Computed values

1. tetragonal LaOF (P4/nmm): GW (G0W0@PBE) (remark: doubtful) calculated lowest direct band-gap energy E_dir 7.467 eV
2. ordered K0.5Na0.5ZnF3 (Fm-3m), uniaxial [001] strain of -1.5%: HSE06@PBE calculated lowest direct band-gap energy E_dir 5.850 eV